InGaZnO4 in the amorphous state, O atom (bonded to 2 In and 1 Ga; 4.00 Å from the defect) at an O vacancy (charge +2; the missing O was bonded to 2 In and 1 Zn; nearest metals In at 2.2 Å, Ga at 2.4 Å, Zn at 2.7 Å, Ga at 3.0 Å and In at 3.0 Å) by r²SCAN (remark: not checked against measurements; a learned potential made the glass; without the cell's charged background, about 0.2 eV higher per unit of positive charge; with the core hole its sign may differ) → initial-state O 1s core-level binding energy shift relative to the O average in the defect-free film -0.13 eV, initial-state O 1s core-level binding energy shift relative to the same atom in the defect-free structure -0.30 eV
gaseous SnClI2, name: chlorodiiodotin by ωB97X-D3(BJ) → Hirshfeld charge of the tin atom 0.36 e, Hirshfeld charge of the chlorine atom -0.20 e, per-atom I Hirshfeld charge -0.08 e, Hirshfeld spin on Sn 0.50, Hirshfeld spin on Cl 0.11, per-atom I Hirshfeld spin population 0.20
gaseous Ru(PhEt)(cod)⁻, doublet, anion of: (1,5-cyclooctadiene)(ethylbenzene)ruthenium by ωB97X-D3(BJ) (remark: the ion is at best metastable) → zero-point energy EZP 9.225 eV
thermal ALD of Ru on Ru(10-15) from Ru(tmm)(CO)3, then O3, then H2, doses: 10 Pa for 2 s then 100 Pa for 10 s then 100 Pa for 10 s, with 5 s purges, tmm: trimethylenemethane by a mean-field microkinetic model on optB88-vdW//rev-vdW-DF2 (worse than guessing on published processes) (remark: this model missed its lab check; every site acts as a step edge in the model; the precursor already loosens a ligand as it lands; the model has no sink for the precursor's carbon, so any that stays limits growth) → lower limit of the ALD temperature window (scanned from 50 to 400 °C) 150 °C